DFT results

Q: What does r2SCAN shifted to the HSE06 gap give for the lanthanum zinc titanium oxide La2ZnTi3O10 (I-4m2, no. 119)?
A: The optical absorption edge at 1 μm⁻¹ (direct transitions only) is 4.07 eV, the calculated blueshift of the absorption onset from the bandgap is 0.40 eV, the optical absorption edge at 10 μm⁻¹ (direct transitions only) is 4.73 eV, the absorption coefficient at 589 nm from direct transitions is 0.00 per μm and the ideal solar cell efficiency η (thickness L = 0.5 μm, direct absorption) is 0.1 %.

Task: estimate the r2SCAN+U shifted to the HSE06 gap result for the rubidium chromium tin oxide RbCrSnO4 (Pm, no. 6).
Answer: optical absorption edge at 1 μm⁻¹ (direct transitions only) 4.85 eV, calculated blueshift of the absorption onset from the bandgap 0.67 eV, optical absorption edge at 10 μm⁻¹ (direct transitions only) 5.13 eV, absorption coefficient at 589 nm from direct transitions 0.00 per μm and ideal solar cell efficiency η (thickness L = 0.5 μm, direct absorption) 0.0 %

Task: estimate the r2SCAN shifted to the HSE06 gap result for Li3PtIn3O8 (R-3m).
Answer: optical absorption edge at 1 μm⁻¹ (direct transitions only) 4.26 eV, calculated blueshift of the absorption onset from the bandgap 0.52 eV, optical absorption edge at 10 μm⁻¹ (direct transitions only) 5.37 eV, absorption coefficient at 589 nm from direct transitions 0.00 per μm and ideal solar cell efficiency η (thickness L = 0.5 μm, direct absorption) 0.0 %

Task: estimate the r2SCAN shifted to the HSE06 gap + spin-orbit coupling result for NaBi(SO4)2 (P21/m).
Answer: optical absorption edge at 1 μm⁻¹ (direct transitions only) 4.89 eV, calculated blueshift of the absorption onset from the bandgap 0.10 eV, optical absorption edge at 10 μm⁻¹ (direct transitions only) 4.95 eV, absorption coefficient at 589 nm from direct transitions 0.00 per μm and ideal solar cell efficiency η (thickness L = 0.5 μm, direct absorption) 0.0 %

Task: estimate the r2SCAN shifted to the HSE06 gap + spin-orbit coupling result for Cs2UO2Br4 (P21/c, no. 14).
Answer: optical absorption edge at 1 μm⁻¹ (direct transitions only) 3.25 eV, calculated blueshift of the absorption onset from the bandgap 0.00 eV, optical absorption edge at 10 μm⁻¹ (direct transitions only) 3.67 eV, absorption coefficient at 589 nm from direct transitions 0.00 per μm and ideal solar cell efficiency η (thickness L = 0.5 μm, direct absorption) 2.5 %

Q: What does r2SCAN shifted to the HSE06 gap give for BaMg2(PO4)2 (P-3, no. 147)?
A: The optical absorption edge at 1 μm⁻¹ (direct transitions only) is 7.53 eV, the calculated blueshift of the absorption onset from the bandgap is 0.89 eV, the optical absorption edge at 10 μm⁻¹ (direct transitions only) is 8.38 eV, the absorption coefficient at 589 nm from direct transitions is 0.00 per μm and the ideal solar cell efficiency η (thickness L = 0.5 μm, direct absorption) is 0.0 %.

Q: What does r2SCAN+U shifted to the HSE06 gap give for the sodium strontium vanadium fluoride NaSrVF6 (P312, no. 149)?
A: The optical absorption edge at 1 μm⁻¹ (direct transitions only) is 7.30 eV, the calculated blueshift of the absorption onset from the bandgap is 3.57 eV, the optical absorption edge at 10 μm⁻¹ (direct transitions only) is 7.62 eV, the absorption coefficient at 589 nm from direct transitions is 0.00 per μm and the ideal solar cell efficiency η (thickness L = 0.5 μm, direct absorption) is 0.0 %.

Q: What does r2SCAN shifted to the HSE06 gap give for PrTa3O9 (P21/m) (remark: 4f levels left out)?
A: The optical absorption edge at 1 μm⁻¹ (direct transitions only) is 4.97 eV, the calculated blueshift of the absorption onset from the bandgap is 0.20 eV, the optical absorption edge at 10 μm⁻¹ (direct transitions only) is 5.13 eV, the absorption coefficient at 589 nm from direct transitions is 0.00 per μm and the ideal solar cell efficiency η (thickness L = 0.5 μm, direct absorption) is 0.0 %.

Task: estimate the r2SCAN shifted to the HSE06 gap result for La4MnOS6 (P63mc, no. 186).
Answer: optical absorption edge at 1 μm⁻¹ (direct transitions only) 3.30 eV, calculated blueshift of the absorption onset from the bandgap 0.15 eV, optical absorption edge at 10 μm⁻¹ (direct transitions only) 4.08 eV, absorption coefficient at 589 nm from direct transitions 0.00 per μm and ideal solar cell efficiency η (thickness L = 0.5 μm, direct absorption) 2.1 %

Task: estimate the r2SCAN+rVV10 shifted to the HSE06 gap result for Rb6Pd3Br4Cl8 (Amm2, no. 38).
Answer: optical absorption edge at 1 μm⁻¹ (direct transitions only) 3.86 eV, calculated blueshift of the absorption onset from the bandgap 1.10 eV, optical absorption edge at 10 μm⁻¹ (direct transitions only) 4.23 eV, absorption coefficient at 589 nm from direct transitions 0.00 per μm and ideal solar cell efficiency η (thickness L = 0.5 μm, direct absorption) 0.7 %

Q: What does r2SCAN+rVV10 shifted to the HSE06 gap give for C4H9NaO7 (P-1, no. 2)?
A: The optical absorption edge at 1 μm⁻¹ (direct transitions only) is 4.72 eV, the calculated blueshift of the absorption onset from the bandgap is 0.22 eV, the optical absorption edge at 10 μm⁻¹ (direct transitions only) is 4.92 eV, the absorption coefficient at 589 nm from direct transitions is 0.00 per μm and the ideal solar cell efficiency η (thickness L = 0.5 μm, direct absorption) is 0.0 %.

Q: What does r2SCAN shifted to the HSE06 gap give for the potassium cerium neptunium oxide K3CeNp2O9 (Cm, no. 8)?
A: The optical absorption edge at 1 μm⁻¹ (direct transitions only) is 3.06 eV, the calculated blueshift of the absorption onset from the bandgap is 0.31 eV, the optical absorption edge at 10 μm⁻¹ (direct transitions only) is 3.15 eV, the absorption coefficient at 589 nm from direct transitions is 0.00 per μm and the ideal solar cell efficiency η (thickness L = 0.5 μm, direct absorption) is 3.6 %.

Q: What does r2SCAN shifted to the HSE06 gap give for the lithium thallium tin fluoride LiTlSnF4 (P21/m, no. 11)?
A: The optical absorption edge at 1 μm⁻¹ (direct transitions only) is 3.85 eV, the calculated blueshift of the absorption onset from the bandgap is 0.11 eV, the optical absorption edge at 10 μm⁻¹ (direct transitions only) is 3.88 eV, the absorption coefficient at 589 nm from direct transitions is 0.00 per μm and the ideal solar cell efficiency η (thickness L = 0.5 μm, direct absorption) is 0.2 %.

Q: What does r2SCAN shifted to the HSE06 gap give for Ca2Mg(BO3)2 (R-3m, no. 166)?
A: The optical absorption edge at 1 μm⁻¹ (direct transitions only) is 6.76 eV, the calculated blueshift of the absorption onset from the bandgap is 1.01 eV, the optical absorption edge at 10 μm⁻¹ (direct transitions only) is 7.18 eV, the absorption coefficient at 589 nm from direct transitions is 0.00 per μm and the ideal solar cell efficiency η (thickness L = 0.5 μm, direct absorption) is 0.0 %.

Q: What does r2SCAN+rVV10 shifted to the HSE06 gap give for Cs3SiS3 (C2/m, no. 12)?
A: The optical absorption edge at 1 μm⁻¹ (direct transitions only) is 3.65 eV, the calculated blueshift of the absorption onset from the bandgap is 0.22 eV, the optical absorption edge at 10 μm⁻¹ (direct transitions only) is 4.29 eV, the absorption coefficient at 589 nm from direct transitions is 0.00 per μm and the ideal solar cell efficiency η (thickness L = 0.5 μm, direct absorption) is 0.6 %.

Q: What does r2SCAN+U shifted to the HSE06 gap give for LiTiSi2O6 clinopyroxene (C2/c, no. 15)?
A: The optical absorption edge at 1 μm⁻¹ (direct transitions only) is 2.94 eV, the calculated blueshift of the absorption onset from the bandgap is 0.03 eV, the optical absorption edge at 10 μm⁻¹ (direct transitions only) is 6.29 eV, the absorption coefficient at 589 nm from direct transitions is 0.00 per μm and the ideal solar cell efficiency η (thickness L = 0.5 μm, direct absorption) is 4.3 %.

Q: What does r2SCAN+rVV10 shifted to the HSE06 gap give for C17H12BrFN2O2 (P-1, no. 2)?
A: The optical absorption edge at 1 μm⁻¹ (direct transitions only) is 3.08 eV, the calculated blueshift of the absorption onset from the bandgap is 0.25 eV, the optical absorption edge at 10 μm⁻¹ (direct transitions only) is 3.08 eV, the absorption coefficient at 589 nm from direct transitions is 0.00 per μm and the ideal solar cell efficiency η (thickness L = 0.5 μm, direct absorption) is 3.2 %.

Q: What does r2SCAN shifted to the HSE06 gap give for the barium europium bismuth oxide Ba2EuBiO6 (P-1, no. 2)?
A: The optical absorption edge at 1 μm⁻¹ (direct transitions only) is 3.62 eV, the calculated blueshift of the absorption onset from the bandgap is 0.22 eV, the optical absorption edge at 10 μm⁻¹ (direct transitions only) is 5.12 eV, the absorption coefficient at 589 nm from direct transitions is 0.00 per μm and the ideal solar cell efficiency η (thickness L = 0.5 μm, direct absorption) is 0.8 %.

Task: estimate the r2SCAN shifted to the HSE06 gap result for ErP3O9 (Cc, no. 9) (remark: 4f levels left out).
Answer: optical absorption edge at 1 μm⁻¹ (direct transitions only) 8.67 eV, calculated blueshift of the absorption onset from the bandgap 1.01 eV, optical absorption edge at 10 μm⁻¹ (direct transitions only) 9.04 eV, absorption coefficient at 589 nm from direct transitions 0.00 per μm and ideal solar cell efficiency η (thickness L = 0.5 μm, direct absorption) 0.0 %

Task: estimate the r2SCAN+rVV10 shifted to the HSE06 gap result for ThIBr3 (C2/m, no. 12).
Answer: optical absorption edge at 1 μm⁻¹ (direct transitions only) 4.15 eV, calculated blueshift of the absorption onset from the bandgap 0.26 eV, optical absorption edge at 10 μm⁻¹ (direct transitions only) 4.45 eV, absorption coefficient at 589 nm from direct transitions 0.00 per μm and ideal solar cell efficiency η (thickness L = 0.5 μm, direct absorption) 0.0 %

Q: What does r2SCAN+rVV10 shifted to the HSE06 gap give for LiTcO2F4 (P-421m, no. 113)?
A: The optical absorption edge at 1 μm⁻¹ (direct transitions only) is 4.23 eV, the calculated blueshift of the absorption onset from the bandgap is 0.05 eV, the optical absorption edge at 10 μm⁻¹ (direct transitions only) is 4.25 eV, the absorption coefficient at 589 nm from direct transitions is 0.00 per μm and the ideal solar cell efficiency η (thickness L = 0.5 μm, direct absorption) is 0.0 %.

Task: estimate the r2SCAN+rVV10 shifted to the HSE06 gap result for C13H14MnNO3 (C2).
Answer: optical absorption edge at 1 μm⁻¹ (direct transitions only) 5.25 eV, calculated blueshift of the absorption onset from the bandgap 0.19 eV, optical absorption edge at 10 μm⁻¹ (direct transitions only) 5.50 eV, absorption coefficient at 589 nm from direct transitions 0.00 per μm and ideal solar cell efficiency η (thickness L = 0.5 μm, direct absorption) 0.0 %

Task: estimate the r2SCAN shifted to the HSE06 gap result for AcPuO4(OH)2 (P-1, no. 2).
Answer: optical absorption edge at 1 μm⁻¹ (direct transitions only) 3.58 eV, calculated blueshift of the absorption onset from the bandgap 0.17 eV, optical absorption edge at 10 μm⁻¹ (direct transitions only) 3.86 eV, absorption coefficient at 589 nm from direct transitions 0.00 per μm and ideal solar cell efficiency η (thickness L = 0.5 μm, direct absorption) 1.0 %

Task: estimate the r2SCAN+rVV10 shifted to the HSE06 gap result for CsPH2Cl8 (P-1, no. 2).
Answer: optical absorption edge at 1 μm⁻¹ (direct transitions only) 3.56 eV, calculated blueshift of the absorption onset from the bandgap 0.20 eV, optical absorption edge at 10 μm⁻¹ (direct transitions only) 7.07 eV, absorption coefficient at 589 nm from direct transitions 0.00 per μm and ideal solar cell efficiency η (thickness L = 0.5 μm, direct absorption) 0.9 %

Task: estimate the r2SCAN shifted to the HSE06 gap result for the sodium thallium yttrium oxide Na3TlY2O6 (C2/m, no. 12).
Answer: optical absorption edge at 1 μm⁻¹ (direct transitions only) 3.67 eV, calculated blueshift of the absorption onset from the bandgap 0.30 eV, optical absorption edge at 10 μm⁻¹ (direct transitions only) 3.97 eV, absorption coefficient at 589 nm from direct transitions 0.00 per μm and ideal solar cell efficiency η (thickness L = 0.5 μm, direct absorption) 0.7 %

Task: estimate the r2SCAN+rVV10 shifted to the HSE06 gap result for C18H16CuNa2O16 (P-1, no. 2).
Answer: optical absorption edge at 1 μm⁻¹ (direct transitions only) 3.81 eV, calculated blueshift of the absorption onset from the bandgap 0.18 eV, optical absorption edge at 10 μm⁻¹ (direct transitions only) 4.74 eV, absorption coefficient at 589 nm from direct transitions 0.00 per μm and ideal solar cell efficiency η (thickness L = 0.5 μm, direct absorption) 0.2 %

Q: What does r2SCAN+rVV10 shifted to the HSE06 gap give for C7H16F3NO3S (P-1, no. 2)?
A: The optical absorption edge at 1 μm⁻¹ (direct transitions only) is 8.74 eV, the calculated blueshift of the absorption onset from the bandgap is 0.87 eV, the optical absorption edge at 10 μm⁻¹ (direct transitions only) is 9.21 eV, the absorption coefficient at 589 nm from direct transitions is 0.00 per μm and the ideal solar cell efficiency η (thickness L = 0.5 μm, direct absorption) is 0.0 %.

Q: What does r2SCAN shifted to the HSE06 gap give for NaEu(SeO4)2 (P-1, no. 2)?
A: The optical absorption edge at 1 μm⁻¹ (direct transitions only) is 2.96 eV, the calculated blueshift of the absorption onset from the bandgap is 0.03 eV, the optical absorption edge at 10 μm⁻¹ (direct transitions only) is 3.01 eV, the absorption coefficient at 589 nm from direct transitions is 0.00 per μm and the ideal solar cell efficiency η (thickness L = 0.5 μm, direct absorption) is 5.0 %.

Q: What does r2SCAN shifted to the HSE06 gap give for Ba8Ga10O5(BO3)12 (P-1, no. 2)?
A: The optical absorption edge at 1 μm⁻¹ (direct transitions only) is 6.15 eV, the calculated blueshift of the absorption onset from the bandgap is 0.62 eV, the optical absorption edge at 10 μm⁻¹ (direct transitions only) is 7.00 eV, the absorption coefficient at 589 nm from direct transitions is 0.00 per μm and the ideal solar cell efficiency η (thickness L = 0.5 μm, direct absorption) is 0.0 %.

Task: estimate the r2SCAN+U shifted to the HSE06 gap result for the rubidium potassium uranium fluoride RbKUF6 (P-31c, no. 163).
Answer: optical absorption edge at 1 μm⁻¹ (direct transitions only) 6.18 eV, calculated blueshift of the absorption onset from the bandgap 2.54 eV, optical absorption edge at 10 μm⁻¹ (direct transitions only) 6.70 eV, absorption coefficient at 589 nm from direct transitions 0.00 per μm and ideal solar cell efficiency η (thickness L = 0.5 μm, direct absorption) 0.0 %

Q: What does r2SCAN shifted to the HSE06 gap give for CsCeO(AsO4) (C2/c, no. 15)?
A: The optical absorption edge at 1 μm⁻¹ (direct transitions only) is 4.08 eV, the calculated blueshift of the absorption onset from the bandgap is 0.25 eV, the optical absorption edge at 10 μm⁻¹ (direct transitions only) is 4.24 eV, the absorption coefficient at 589 nm from direct transitions is 0.00 per μm and the ideal solar cell efficiency η (thickness L = 0.5 μm, direct absorption) is 0.0 %.

Task: estimate the r2SCAN+rVV10 shifted to the HSE06 gap result for the cesium aluminum hydride Cs5AlH8 (I-4, no. 82).
Answer: optical absorption edge at 1 μm⁻¹ (direct transitions only) 3.54 eV, calculated blueshift of the absorption onset from the bandgap 0.05 eV, optical absorption edge at 10 μm⁻¹ (direct transitions only) 3.85 eV, absorption coefficient at 589 nm from direct transitions 0.00 per μm and ideal solar cell efficiency η (thickness L = 0.5 μm, direct absorption) 1.1 %